First-principles data

Formula	Case	Functional	Remark	d(N–Si) at the transition state for the bond being cleaved [Å]	Absolute value of the transition-state imaginary frequency, frozen slab [1/cm]	Transition-state net Bader charge of the adsorbate [e]	ΔZPE‡ (forward) [eV]
reaction SiN(C(CH3)(NCH(CH3)2))(CH(CH3)2)* → iPr-amd* + Si* on Ni/Si-terminated NiSi(010) (axes b < a < c)	iPr-amd: N,N'-diisopropylacetamidinate	rev-vdW-DF2	the surface itself rearranges	2.23	60	-0.40	-0.03